isolated neutral Mg–Hg diatomic system, lowest electronic state found, classical scattering by the repulsive part of the potential, by centre-of-mass energy by scalar-relativistic CCSD(T) (remark: not checked against measurements) => elastic momentum-transfer cross section Qm at 100 eV 4.09 Å², elastic momentum-transfer cross section Qm at 300 eV 2.46 Å²